First-principles data

Calculations on the point defect Ir$_{\mathrm{Ti}}$ in rutile (TiO$_{2}$) (charge 0, spin 1/2, about C2h symmetry, nucleus: Ti with 6 O at 1.92 to 1.99 Å, 3.59 Å from the atom with the most spin, mean of 4 alike) with HSE06 (remark: not checked against measurements) yield a ⁴⁷Ti quadrupolar coupling constant of -18.2 MHz and a quadrupolar asymmetry parameter η$_{Q}$ of 0.39.